Computed values

Rb2Sc4O7 in P-31m was studied in HSE, where its HSE06 lattice thermal conductivity in the a direction at 300 K from the phonon BTE equals 3.12 W/m-K, its bb component of the lattice thermal conductivity tensor at 300 K (BTE with HSE06 force constants) equals 3.12 W/m-K, its κL,c (300 K, BTE, HSE06) equals 2.99 W/m-K, its cutoff MFP giving half of the total lattice thermal conductivity at 300 K by the BTE with the HSE06 hybrid functional equals 3.8 nm, its κL,avg (300 K, isotopically pure, BTE, HSE06) equals 3.08 W/m-K and its HSE06-BTE ratio of four-phonon to total scattering for heat-conducting modes at T = 300 K equals 10.5 %.
A (11-26)-oriented surface of Ga2Se3 (gallium(III) selenide) in R-3m, #166 was studied in r²SCAN+rVV10 (remark: perhaps lowered by a distortion), where its specific surface energy equals 0.23 J m-2.
Within r²SCAN+rVV10, the (001) surface of LuBi2O4Cl in P4/mmm (remark: may be polar) is found to have a specific surface energy of 1.21 J m-2.
Within Boltzmann equation in r²SCAN+rVV10, Hg2ZnSe3 in Imm2, #44 (temperature: 300) is found to have a mean fractional phonon linewidth at T = 300 K from r²SCAN Boltzmann transport calculations of 7.24 % and a relative coherence contribution to the lattice thermal conductivity at 300 K (BTE, r2SCAN) of 15.24 %.
CaLaGe3 in Fmmm, #69 was studied in r²SCAN, where its bulk modulus B0 equals 51 GPa.
B2 ScAu was studied in r²SCAN, where its magnetic moment per atom equals 0.00 μB/atom.
SrIr4B4 in P4_2/n, #86 was studied in r²SCAN, where its bulk modulus B0 equals 229 GPa.
Within r²SCAN+U, Ni5(SO3)4Br2 in P-1, #2 is found to have a magnetic moment per atom of 0.00 μB/atom.
CdBeS2 in Pna2_1, #33 was studied in r²SCAN (remark: without LO-TO splitting), where its highest-frequency Γ mode without LO–TO splitting equals 556 cm⁻¹.
Within HSE, In2Mo3O12 in Pbcn is found to have a mean atomic volume of 18.8 A^3/atom.
rock-salt scandium arsenide (temperature: 300, grain: 20) was studied in Boltzmann equation in the hybrid HSE06 (remark: without scattering by electrons; metallic, and in good metals electrons carry most of the heat; the lattice part leaves out scattering by electrons, so may be too high), where its average κL at 300 K (HSE06, BTE) equals 40.79 W/m-K, its HSE06 Boltzmann-transport lattice thermal conductivity κl along the poorest-conducting direction at 300 K equals 40.79 W/m-K, its lattice thermal conductivity anisotropy ratio κ_max/κ_min at 300 K (BTE, HSE06) equals 1.00 and its κl,avg (HSE06, T = 300 K, grain size 20 nm) equals 12.6 W/m-K.
CuPS in Pnma was studied in r²SCAN+rVV10, where its E_form equals -0.30 eV atom⁻¹.